DFT results

- Co in P6$_3$/mmc, hexagonal, (0001) cleavage through a layer of substitutional Nb on Co sites, 4.78 Nb per nm² or 1 per 4 primitive cells of the plane, neutral cell, cut between atomic planes 1.98 Å apart: PBEsol maximum local magnetic moment at a rigid opening of 2.2 Å 1.80 μB, max. atomic magnetic moment (rigid cleavage, fully separated) 1.79 μB
- Rh in Fm$\bar{3}$m, cubic, suspended 0.83 nm diameter [100]-oriented nanowire, 15 atoms per repeat: r2SCAN (remark: magnetic here, unlike the bulk, perhaps spuriously; functionals differ widely on its moments; a lower magnetic state may have been missed) highest atom-resolved magnetic moment 1.14 μB, minimum local magnetic moment (negative if antiparallel to the largest) 0.77 μB, net total of the atom-resolved magnetic moments (15-atom cell) 15.13 μB
- TiAl in P4/mmm, tetragonal, suspended 0.76 nm diameter [110]-oriented nanowire, indices of the four-atom cell, 8 atoms per repeat, as Al4Ti4: RPBE on rescaled r2SCAN geometries highest atom-resolved magnetic moment 1.03 μB, minimum local magnetic moment (negative if antiparallel to the largest) -0.03 μB, net total of the atom-resolved magnetic moments (8-atom cell) 3.69 μB
- RuAl in Pm$\bar{3}$m, cubic, freestanding 2.95 nm thick membrane with (110) surface orientation, made, 14 atomic layers, with 7.9 F atoms/nm² adsorbed in an ordered layer on the top face: PBEsol on rescaled r2SCAN geometries (remark: functionals differ widely on its moments) highest atom-resolved magnetic moment 0.00 μB
- Ir in Fm$\bar{3}$m, cubic, suspended 0.43 nm diameter [100]-oriented nanowire, 4 atoms per repeat: PBEsol on rescaled r2SCAN geometries highest atom-resolved magnetic moment 0.84 μB, net total of the atom-resolved magnetic moments (4-atom cell) 3.36 μB